Calculated properties

Si substituting for one Ni atom at a depth of 1.4 Å in Al-terminated NiAl(100); RPBE on rescaled rev-vdW-DF2 geometries (remark: the same calculation in rev-vdW-DF2 missed its lab check on pure metals; the clean slab may be magnetic; metastable, as the impurity lies over 1 eV lower away from the site); substitution energy ΔE_sub (Si source: solid Si, Ni sink: bulk ferromagnetic Ni) 1.82 eV
Rh-substituted ZrSi2(021) (Si-terminated, one Si → Rh, site depth 0.4 Å), axes c < a < b, Rh relaxes off the site; r2SCAN+rVV10 on rescaled rev-vdW-DF2 geometries (remark: the same calculation in rev-vdW-DF2 missed its lab check on pure metals); E_f(Rh_Si) with respect to solid Rh and Si -1.37 eV; segregation energy relative to the equivalent site 5.3 Å below the surface (negative if this site is favored) -1.64 eV
substitutional As at the Ti site 3.8 Å below the Si/Ti-terminated Ti5Si3(0001) surface; BEEF-vdW on rescaled rev-vdW-DF2 geometries (remark: the same calculation in rev-vdW-DF2 missed its lab check on pure metals); E_subst for As replacing Ti, with μ(As) = E(AsH3, gas) − (3/2)E(H2, gas) and μ(Ti) = E(solid Ti) per atom 1.68 eV
Sn in place of one Si atom in the top plane of the Si-terminated hexagonal MoSi2(10-11) surface; BEEF-vdW on rescaled rev-vdW-DF2 geometries (remark: the same calculation in rev-vdW-DF2 missed its lab check on pure metals); Sn-for-Si substitution energy vs. α-Sn(s) and Si(s) -0.46 eV; segregation energy relative to the equivalent site 4.5 Å below the surface (negative if this site is favored) -2.66 eV
tantalum replacing one titanium atom 1.0 Å below the silicon-terminated (021) face of C49-TiSi2, axes a < c < b; r2SCAN+rVV10 on rescaled rev-vdW-DF2 geometries (remark: the same calculation in rev-vdW-DF2 missed its lab check on pure metals; the real surface would probably be partly covered by its own adatoms); E_f(Ta_Ti) with respect to solid Ta and Ti 0.49 eV; segregation energy relative to the equivalent site 4.5 Å below the surface (negative if this site is favored) -0.09 eV
Hf substituting for one Si atom at a depth of 2.1 Å in Sc-terminated ScSi(010), axes c < a < b, Hf relaxes off the site; RPBE on rescaled rev-vdW-DF2 geometries (remark: the same calculation in rev-vdW-DF2 missed its lab check on pure metals; a host atom moved far off its site); E_f(Hf_Si) with respect to solid Hf and Si 3.01 eV
Ni substituted for one Ti atom 4.2 Å below the TiN(100) surface; rev-vdW-DF2 (remark: this method missed its lab check on pure metals); Ni-for-Ti replacement energy (reference states: ferromagnetic solid for Ni, elemental solid for Ti) 4.53 eV
substitutional Sc atom in the top layer of Rh(111); r2SCAN+rVV10 on rescaled rev-vdW-DF2 geometries (remark: the same calculation in rev-vdW-DF2 missed its lab check on pure metals; the slab may have a lower magnetic state); E_f(Sc_Rh) with respect to solid Sc and Rh -2.71 eV; segregation energy relative to the equivalent site 4.3 Å below the surface (negative if this site is favored) -0.65 eV
substitutional Mo at the Si site 1.6 Å below the Ni/Si-terminated NiSi(010) surface, axes b < a < c; rev-vdW-DF2 (remark: this method missed its lab check on pure metals; a host atom moved far off its site; metastable, as a structure with a displaced host atom lies lower); E_f(Mo_Si) with respect to solid Mo and Si 1.76 eV; segregation energy relative to the equivalent site 5.0 Å below the surface (negative if this site is favored) -1.18 eV
H substituting for one Co atom in the top layer of Co/Si-terminated CoSi2(110), H sits at the side of the vacancy, whose formation is included; RPBE on rescaled rev-vdW-DF2 geometries (remark: the same calculation in rev-vdW-DF2 missed its lab check on pure metals); substitution energy of H for Co, H from gaseous ½ H2, Co returned to ferromagnetic solid Co 1.24 eV; segregation energy relative to the equivalent site 3.8 Å below the surface (negative if this site is favored) -1.25 eV